DFT results

InS (P63/mmc), 2D sheet, 3-layer-thick film; PBE+D3(BJ); mean NN distance 2.535 Å; separation of the outermost nuclei along the surface normal 21.35 Å; average interlayer spacing 8.084 Å
(010) monoclinic ZrO2 surface (P21/c), film thickness 7.8 Å; PBEsol; mean NN distance 2.010 Å; film thickness (nucleus to nucleus) 6.793 Å; min. internuclear distance 1.911 Å
(0001) beta-Si3N4 surface, film thickness 4.4 Å; PBE; mean NN distance 1.675 Å; film thickness (nucleus to nucleus) 3.608 Å; min. internuclear distance 1.617 Å
CdZn2SSe2 (P3m1), (11-20) surface, 6.0 Å film; PBEsol; mean NN distance 2.365 Å; film thickness (nucleus to nucleus) 4.399 Å; min. internuclear distance 2.245 Å
GeSb2Te4 (R3m), 2D sheet, 1 monolayer; rev-vdW-DF2; mean NN distance 2.979 Å; separation of the outermost nuclei along the surface normal 11.14 Å; lattice parameter a 4.235 Å
(10-10) TaN surface (P-62m), film thickness 7.5 Å; PBEsol; mean NN distance 2.076 Å; film thickness (nucleus to nucleus) 5.595 Å; min. internuclear distance 2.044 Å
(100) ordered Si1.5Ge0.5C surface (C2), film thickness 15.2 Å; PBE; mean NN distance 1.983 Å; film thickness (nucleus to nucleus) 14.86 Å; min. internuclear distance 1.828 Å
CoNiSi2 (Pmn21), (100) surface, 9.5 Å film; PBE; mean NN distance 2.248 Å; film thickness (nucleus to nucleus) 7.757 Å; min. internuclear distance 2.199 Å
(110) c-BN surface, film thickness 9.0 Å; PBE; mean NN distance 1.526 Å; film thickness (nucleus to nucleus) 7.681 Å; min. internuclear distance 1.459 Å
CoSi2, film with its surfaces parallel to the (110) planes, roughly 9 Å in thickness, outermost Si sites occupied by V; PBEsol; mean NN distance 2.292 Å; separation of the outermost nuclei along the surface normal 7.773 Å; shortest interatomic distance between a substituted site and the remainder of the film 2.293 Å
(010) NbTaO5 surface (P21/m), film thickness 5.8 Å; PBE; mean NN distance 1.869 Å; film thickness (nucleus to nucleus) 5.145 Å; min. internuclear distance 1.799 Å
Cr2NiFeO8, 2D sheet; PBEsol; mean NN distance 1.875 Å; separation of the outermost nuclei along the surface normal 1.921 Å; lattice parameter a 5.670 Å; unit-cell edge length b 9.782 Å; average distance from Ni to its 6 nearest neighbors 1.887 Å; average distance from Fe to its 6 nearest neighbors 1.873 Å
(0001) ordered Hf0.25Zr0.75 surface (P63/mmc), film thickness 5.1 Å; PBEsol; mean NN distance 2.906 Å; film thickness (nucleus to nucleus) 2.337 Å; min. internuclear distance 2.906 Å
(100) ordered W0.5Mo0.5N surface (Pnnm), film thickness 4.9 Å; PBE; mean NN distance 2.082 Å; film thickness (nucleus to nucleus) 3.685 Å; min. internuclear distance 2.079 Å
MoSTe (R3m), 2D sheet, 4-layer-thick film; PBE+D3(BJ); mean NN distance 2.516 Å; separation of the outermost nuclei along the surface normal 22.69 Å; average interlayer spacing 6.433 Å
(10-11) Cu3Pt2 surface (R-3m), film thickness 9.2 Å; PBEsol; mean NN distance 2.498 Å; film thickness (nucleus to nucleus) 8.001 Å; min. internuclear distance 2.433 Å